Within DFT-PBEsol, RuCo5 (space group C2/m, #12) (-1% (100) biaxial strain) is found to have a maximum first-shell bond length around cobalt of 2.526 Å and a strain component in the direction normal to (100) of 0.410 %.